{"compound": "Zr5Ru4Al", "space_group": "P4/mmm", "method": "DFT (r2SCAN)", "ε_2 at 0.5 eV excluding the intraband (Drude) term": 93, "ε_2 at 0.75 eV excluding the intraband (Drude) term": 59, "ε_2 at 1 eV excluding the intraband (Drude) term": 41, "ε_2 at 1.25 eV excluding the intraband (Drude) term": 30, "ε_2 at 1.5 eV excluding the intraband (Drude) term": 30, "ε_2 at 2 eV excluding the intraband (Drude) term": 26}
{"compound": "MgGa2SiAs4", "space_group": "I-42m", "method": "DFT (r2SCAN)", "Ga quadrupolar coupling magnitude [MHz]": 3.94, "maximum gallium nuclear quadrupole resonance (NQR) frequency [MHz]": 1.97, "EFG V_zz (Si) [×10²¹ V/m²]": -0.185, "(V_xx − V_yy)/V_zz at the Si site": 0.00, "EFG V_zz (As) [×10²¹ V/m²]": -15.9, "(V_xx − V_yy)/V_zz at the As site": 0.44}